First-principles data

monoclinic Tl₂SrUSe₄ (P2/m) / r2SCAN+rVV10 shifted to the HSE06 gap / calculated absorption onset energy minus bandgap 0.83 eV / photon energy at which the direct absorption coefficient reaches 10 μm⁻¹ 2.91 eV / linear absorption coefficient (direct transitions, 589 nm) 0.022 per μm / η_max of an ideal 0.5 μm thick solar cell (direct transitions only) 9.2 %
Sr2GeSe2S2 (P21/m) / r2SCAN+rVV10 shifted to the HSE06 gap / calculated absorption onset energy minus bandgap 0.43 eV / photon energy at which the direct absorption coefficient reaches 10 μm⁻¹ 3.64 eV / linear absorption coefficient (direct transitions, 589 nm) 0.00 per μm / η_max of an ideal 0.5 μm thick solar cell (direct transitions only) 6.5 %